## wurtzite CdO
GGA-PBE results
density: 6.236 g/cm³
average nearest-neighbor distance ⟨dNN⟩: 2.228 Å
lattice constant a: 3.683 Å
length of lattice vector c: 5.822 Å
mean distance between the cadmium site and the 4 closest atoms: 2.232 Å
measured: CdO (Fm-3m): density = 8.15 g/cm³ (293 K, crystalline)

## rhombohedral Ge₃Hf₃N₈ [R3, No. 146]
GGA-PBE results
density: 7.486 g/cm³
average nearest-neighbor distance ⟨dNN⟩: 1.911 Å
lattice constant a: 10.13 Å
length of lattice vector c: 6.478 Å
mean distance between the hafnium site and the 4 closest atoms: 2.044 Å

## VNbC2 [Fd-3m]
r²SCAN results
density: 6.886 g/cm³
average nearest-neighbor distance ⟨dNN⟩: 2.142 Å
lattice constant a: 8.652 Å

## monoclinic HfGe₂Si₃N₈ [C2, No. 5]
GGA-PBEsol results
density: 5.671 g/cm³
average nearest-neighbor distance ⟨dNN⟩: 1.769 Å
lattice constant a: 9.551 Å
unit cell dimension b: 6.624 Å
length of lattice vector c: 6.515 Å
β (conventional cell): 132.4 °

## rhombohedral LaScB₂Se₆ [R3̄, No. 148]
r²SCAN results
density: 4.419 g/cm³
average nearest-neighbor distance ⟨dNN⟩: 2.135 Å
lattice constant a: 6.478 Å
length of lattice vector c: 21.07 Å
average Se-site bond length (first coordination sphere): 1.950 Å

## rhombohedral GaScO₃ [R32, No. 155]
GGA-PBEsol results
density: 5.058 g/cm³
average nearest-neighbor distance ⟨dNN⟩: 1.994 Å
lattice constant a: 5.154 Å
length of lattice vector c: 13.93 Å
mean distance between the scandium site and the 6 closest atoms: 2.111 Å

## tetragonal MoFeCuMg [P4mm, No. 99]
GGA-PBEsol results
density: 7.135 g/cm³
average nearest-neighbor distance ⟨dNN⟩: 2.580 Å
lattice constant a: 2.649 Å
length of lattice vector c: 7.948 Å
mean distance between the magnesium site and the 14 closest atoms: 2.928 Å

## rhombohedral As, under a pressure of 2 GPa, starting symmetry C2/m
PBE+D3(BJ) results
density: 6.141 g/cm³
average nearest-neighbor distance ⟨dNN⟩: 2.525 Å
min. NN distance for As: 2.525 Å
measured: As (grey, rhombohedral, R-3m) at ambient pressure: density = 5700 kg/m³, or 5.7 g/cm³

## beta-Ti
GGA-PBEsol results
density: 4.830 g/cm³
average nearest-neighbor distance ⟨dNN⟩: 2.775 Å
lattice constant a: 3.205 Å
mean distance between the titanium site and the 8 closest atoms: 2.775 Å
measured: density = 4.35 g/cm³ (β, bcc, high-temperature phase), a = 3.307 Å (β, bcc, above 882 C)

## orthorhombic Ta₂As₃ [Pnma, No. 62]
GGA-PBEsol results
density: 11.10 g/cm³
average nearest-neighbor distance ⟨dNN⟩: 2.610 Å
lattice constant a: 9.997 Å
unit cell dimension b: 3.454 Å
length of lattice vector c: 10.17 Å
average As-site bond length (first coordination sphere): 2.651 Å

## Nb2SnGeO8 [Cmm2]
GGA-PBEsol results
density: 5.825 g/cm³
average nearest-neighbor distance ⟨dNN⟩: 1.996 Å
lattice constant a: 6.653 Å
unit cell dimension b: 6.769 Å
length of lattice vector c: 6.395 Å
mean distance between the niobium site and the 6 closest atoms: 2.003 Å

## orthorhombic InGaP₂ [Pmn2₁, No. 31], Pm ordering, 50% unlike pairs
GGA-PBE results
density: 4.351 g/cm³
average nearest-neighbor distance ⟨dNN⟩: 2.429 Å

## L12 NbZn₃ [Pm3̄m, No. 221]
GGA-PBEsol results
density: 8.230 g/cm³
average nearest-neighbor distance ⟨dNN⟩: 2.742 Å
lattice constant a: 3.878 Å
mean distance between the niobium site and the 12 closest atoms: 2.742 Å
measured: a = 3.934 Å (cubic, ordered Cu3Au-type arrangement, X-ray powder diffraction)

## orthorhombic Zr₂GeSiO₈ [Pmmm, No. 47]
GGA-PBE results
density: 5.078 g/cm³
average nearest-neighbor distance ⟨dNN⟩: 1.956 Å
lattice constant a: 3.052 Å
unit cell dimension b: 6.621 Å
length of lattice vector c: 6.655 Å
mean distance between the zirconium site and the 6 closest atoms: 2.058 Å

## orthorhombic Pb₂ZrGeO₆ [Amm2, No. 38]
GGA-PBEsol results
density: 8.303 g/cm³
average nearest-neighbor distance ⟨dNN⟩: 1.986 Å
lattice constant a: 7.603 Å
unit cell dimension b: 5.859 Å
length of lattice vector c: 6.053 Å
mean distance between the germanium site and the 6 closest atoms: 2.031 Å

## rhombohedral C₅SiN₈ [R3̄m, No. 166]
GGA-PBEsol results
density: 3.525 g/cm³
average nearest-neighbor distance ⟨dNN⟩: 1.446 Å
lattice constant a: 4.813 Å
length of lattice vector c: 14.11 Å
average C-site bond length (first coordination sphere): 1.705 Å

## rhombohedral Pb₂SSe [R3̄m, No. 166]
GGA-PBE results
density: 7.658 g/cm³
average nearest-neighbor distance ⟨dNN⟩: 3.035 Å
lattice constant a: 4.318 Å
length of lattice vector c: 21.16 Å
mean distance between the lead site and the 6 closest atoms: 3.054 Å

## cubic LaAlO₃, under uniaxial strain of +1% in the [110] direction
GGA-PBE results
density: 6.373 g/cm³
average nearest-neighbor distance ⟨dNN⟩: 2.065 Å
shortest center-to-vertex distance in the La coordination polyhedron: 2.694 Å
largest La–ligand distance in the first coordination shell: 2.723 Å
average lateral strain: -0.211 %
measured: unstrained LaAlO3 (pseudocubic perovskite, R-3c): density = 6.51 g/cm³ (single crystal, 298 K)

## tetragonal CaGe₂ [I4/mmm, No. 139]
GGA-PBEsol results
density: 4.792 g/cm³
average nearest-neighbor distance ⟨dNN⟩: 2.822 Å
lattice constant a: 3.531 Å
length of lattice vector c: 10.30 Å
min. NN distance for Ca: 3.079 Å

## trigonal Al₄TiC₄ [P3̄m1, No. 164]
GGA-PBE results
density: 3.335 g/cm³
average nearest-neighbor distance ⟨dNN⟩: 2.017 Å
lattice constant a: 3.295 Å
length of lattice vector c: 21.59 Å
mean distance between the titanium site and the 6 closest atoms: 2.269 Å

## cubic ReCoCuPb [F4̄3m, No. 216]
GGA-PBE results
density: 13.98 g/cm³
average nearest-neighbor distance ⟨dNN⟩: 2.710 Å
lattice constant a: 6.258 Å
mean distance between the rhenium site and the 8 closest atoms: 2.710 Å

## W2MoS9 [Cmmm]
r²SCAN results
density: 3.767 g/cm³
average nearest-neighbor distance ⟨dNN⟩: 2.332 Å
lattice constant a: 9.067 Å
unit cell dimension b: 15.70 Å
length of lattice vector c: 4.659 Å
mean distance between the sulfur site and the 2 closest atoms: 2.338 Å

## orthorhombic Mg₆SnAs [Amm2, No. 38]
GGA-PBEsol results
density: 3.203 g/cm³
average nearest-neighbor distance ⟨dNN⟩: 2.894 Å
lattice constant a: 5.095 Å
unit cell dimension b: 5.979 Å
length of lattice vector c: 11.55 Å
mean distance between the arsenic site and the 8 closest atoms: 2.925 Å

## TaSb2PO10 [Amm2]
GGA-PBEsol results
density: 4.964 g/cm³
average nearest-neighbor distance ⟨dNN⟩: 1.779 Å
lattice constant a: 6.742 Å
unit cell dimension b: 6.711 Å
length of lattice vector c: 9.100 Å
mean distance between the phosphorus site and the 5 closest atoms: 1.663 Å